{"compound": "monoclinic HfO2", "space_group": "P21/c", "method": "HSE06@PBE", "theoretical band gap [eV]": 5.8, "experiment": "band gap = 6.0 eV (monoclinic, approximate)"}
{"compound": "zinc-blende InAs", "space_group": "F-43m", "system": "-1.6% biaxial strain in the (001) plane", "method": "r2SCAN+D3(BJ)", "theoretical band gap [eV]": 0.2, "experiment": "unstrained InAs (sphalerite, F-43m): band gap = 0.36 eV (at Γ)"}
{"compound": "ilmenite-type NaNbO3", "space_group": "R-3", "method": "HSE06@PBE", "theoretical band gap [eV]": 6.1, "experiment": "NaNbO3 (Pbcm): band gap = 3.26 eV"}
{"compound": "Sr3HfTi2O9", "space_group": "P-3m1", "system": "under biaxial strain of -3% in the (0001) plane", "method": "mBJ", "theoretical band gap [eV]": 3.4}
{"compound": "KNbO2S", "space_group": "P4mm", "method": "HSE06@PBE", "theoretical band gap [eV]": 3.1}
{"compound": "K3TaNb2O9", "space_group": "Cm", "system": "+2% biaxial strain in the (001) plane", "method": "GGA-PBEsol", "theoretical band gap [eV]": 2.1}
{"compound": "TlMnF3", "space_group": "Pm-3m", "system": "+2.25% strain applied along the [001] axis", "method": "GGA-PBE", "theoretical band gap [eV]": 1.9}
{"compound": "Hg6SSe4Te", "space_group": "P3m1", "method": "HSE", "theoretical band gap [eV]": 0.0}